First-principles data

We ran r2SCAN on orthorhombic TaNb12Pt3 [Pmmm] and found that its bulk modulus is 209 GPa.

When triclinic C10H12N2O2 [P-1] is calculated with r²SCAN+rVV10, the bulk modulus is 14 GPa.

We ran r2SCAN on cubic ordered Ba0.5Ca0.5B6 [Fm-3m] and found that its bulk modulus is 153 GPa.

When rhombohedral AuSn2 [R-3m] is calculated with r2SCAN, the bulk modulus is 72 GPa.

We ran r2SCAN on orthorhombic TcP3 [Pnma] and found that its bulk modulus is 169 GPa.

We ran r2SCAN on monoclinic La4Rh2Pd5 [P2/m] and found that its bulk modulus is 96 GPa.

We ran r2SCAN on tetragonal Cr3FeAl2 [P4mm] and found that its bulk modulus is 123 GPa.

We ran r2SCAN on tetragonal Ba2CuAuO4 [P4/mmm] and found that its bulk modulus is 76 GPa.

When hexagonal Zr3Ni2Cu4 [P-62m] is calculated with r2SCAN, the bulk modulus is 150 GPa.

We ran r2SCAN on tetragonal Ba2AgZn3Sn4 [P-4m2] and found that its bulk modulus is 51 GPa.

We ran r²SCAN+rVV10 on monoclinic BaLaMnTe4 [P21/m] and found that its bulk modulus is 36 GPa.

When Ca8Sb5As [I-4] is calculated with r²SCAN+rVV10, the bulk modulus is 44 GPa.

We ran r2SCAN on Ti6C2N [P42/mnm] and found that its bulk modulus is 202 GPa.

We ran r²SCAN+rVV10 on monoclinic Sr5SnSe6 [C2/m] and found that its bulk modulus is 48 GPa.

We ran r2SCAN on monoclinic Y2Ag2In3 [C2/m] and found that its bulk modulus is 75 GPa.

We ran r²SCAN+rVV10 on monoclinic K2Cd(SeCN)4·2H2O [C2/c] and found that its bulk modulus is 14 GPa.